First-principles data

## tetragonal TaW$_4$Mo$_5$(101) surface in P4/mmm, 12.4 Å film
PBEsol results
remark: doubtful
density of states within about 0.2 eV of the Fermi energy: 0.698 states/eV per atom

## tetragonal UCu$_2$Si$_2$(100) surface in I4/mmm, 5.8 Å film
PBEsol results
vacuum work function: 4.12 eV

## Sc8As3Te3Se in R-3m, neutral Te vacancy, 30-atom cell
r2SCAN+SOC results
density of states within about 0.4 eV of the Fermi energy: 0.566 states/eV per atom

## rhombohedral RbNa$_2$Cu$_3$P$_2$ in R$\bar{3}$m, point defect P$_{i}^{0}$, 32-atom cell, from the pure elements
PBEsol results
ΔE$_f$: 1.68 eV

## tetragonal Ba$_2$RhPdGa in P4/nmm
r2SCAN results
density of states within about 0.4 eV of the Fermi energy: 0.420 states/eV per atom

## MgFeIr2 in Fm-3m
SevenNet-0 (machine-learned potential) results
enthalpy of formation: -0.17 eV per atom

## orthorhombic RhCo$_5$Ni$_2$ in Pmmn, point defect Co$_{Ni}^{0}$, 32-atom cell, from the pure elements
PBEsol results
ΔE$_f$: 0.08 eV

## tetragonal indium orthophosphate(100) surface in I$\bar{4}$, 5.2 Å film
HSE06 results
remark: doubtful: it includes the strain energy of another functional's geometry
surface energy per unit area: 0.35 J m⁻²